Heusler MnNi2Ge (space group Fm-3m) (at 2.5 GPa) was studied in DFT-PBEsol, where its net magnetization equals 0.93 Bohr magnetons per atom.